{"compound": "tetragonal Rb2MgBr2Cl2", "space_group": "I4/mmm", "system": "constrained to the Cs2MgBr2Cl2 lattice", "method": "DFT-LDA", "direction-averaged hole mass mh (harmonic mean) [m0]": 1.892}
{"compound": "triclinic ZnGa2S2TeSe", "space_group": "P1", "method": "PBEsol+U", "direction-averaged hole mass mh (harmonic mean) [m0]": 0.319}
{"compound": "monoclinic Sr6AsP2At3", "space_group": "C2/m", "method": "DFT (PBEsol)", "remark": "doubtful", "direction-averaged hole mass mh (harmonic mean) [m0]": 0.586}
{"compound": "monoclinic ZnBr3", "space_group": "C2", "system": "constrained to the CdBr3 lattice", "method": "DFT-LDA", "direction-averaged hole mass mh (harmonic mean) [m0]": 2.337}
{"compound": "orthorhombic yttrium tantalate", "space_group": "Cmc21", "system": "-3% [001] uniaxial strain", "method": "DFT (PBEsol)", "direction-averaged hole mass mh (harmonic mean) [m0]": 1.929, "total energy per atom referenced to zero strain [meV per atom]": 7.868, "uniaxial normal stress (compression negative) [GPa]": -6.154}
{"compound": "rhombohedral ZnIn4P4Se", "space_group": "R3m", "system": "(0001) in-plane biaxial strain of +0.8%", "method": "DFT (r2SCAN)", "direction-averaged hole mass mh (harmonic mean) [m0]": 0.206, "total energy per atom referenced to zero strain [meV per atom]": 1.379, "average in-plane stress (σxx + σyy)/2 (tensile > 0) [GPa]": 1.109}
{"compound": "double perovskite LiLa2NbO6", "system": "+1% [001] uniaxial strain", "method": "DFT (PBEsol)", "remark": "doubtful: two programs disagree under PBEsol", "direction-averaged hole mass mh (harmonic mean) [m0]": 1.591}
{"compound": "cubic LiNbRhGa", "space_group": "F-43m", "method": "MS0", "direction-averaged hole mass mh (harmonic mean) [m0]": 0.280}
{"compound": "rhombohedral ordered In0.2Al0.8P0.8Sb0.2", "space_group": "R3m", "method": "DFT (r2SCAN)", "direction-averaged hole mass mh (harmonic mean) [m0]": 0.287}
{"compound": "wurtzite zinc telluride", "space_group": "P63mc", "system": "(10-10) in-plane biaxial strain of -2.4%", "method": "TASK", "direction-averaged hole mass mh (harmonic mean) [m0]": 0.348, "expt.": "unstrained ZnTe (phase not stated): hole mass = 0.6 m_e (directional geometric average mass)"}
{"compound": "rhombohedral ScGe3O6H3", "space_group": "R3m", "method": "vdW-DF-cx", "remark": "doubtful", "direction-averaged hole mass mh (harmonic mean) [m0]": 3.917}
{"compound": "orthorhombic Ba2CdBi2", "space_group": "Cmc21", "method": "mTASK", "direction-averaged hole mass mh (harmonic mean) [m0]": 0.251}